## titanium zinc nitride Ti2ZnN (space group P63/mmc, hexagonal)
r2SCAN+SOC results
DOS near EF (about ±0.4 eV): 0.491 states/eV per atom

## B8 aluminum phosphide, neutral Al-on-P antisite defect, supercell size: 72 atoms
TASK results
DOS near EF (about ±0.4 eV): 0.105 states/eV per atom

## Ta4Nb4CN3 (space group P3m1, trigonal), neutral O interstitial, supercell size: 48 atoms
TASK results
DOS near EF (about ±0.4 eV): 0.381 states/eV per atom

## vanadium tungsten molybdenum sulfide V2WMoS8 (space group P3m1, trigonal), neutral Mo-on-vanadium antisite defect (site 1 of 2), supercell size: 36 atoms
r2SCAN+D3(BJ) results
DOS near EF (about ±0.4 eV): 0.192 states/eV per atom
spin polarization near the Fermi level: -44.51 %
total magnetic moment per cell: 4.468 Bohr magnetons
largest on-site spin moment: 0.951 Bohr magnetons